DFT results

DFT (r2SCAN) run on low-density a-InGaZnO4 (ρ = 4.75 g/cm³), O atom (bonded to 1 In and 2 Ga; 3.93 Å from the defect) at interstitial H (charge -1; as a hydroxyl; nearest metals Ga at 2.4 Å, In at 2.5 Å, Zn at 2.7 Å, In at 2.9 Å and In at 3.0 Å) (remark: not checked against measurements; a learned potential made the glass; metals trap two of the electrons, and in HSE06 such forms are almost never as stable as charge +1; without the cell's charged background, about 0.2 eV higher per unit of positive charge; with the core hole its sign may differ) finished: initial-state O 1s binding-energy shift (relative to its element's mean in the defect-free film) = 0.06 eV, initial-state O 1s binding-energy shift (relative to the same atom without the defect) = 0.11 eV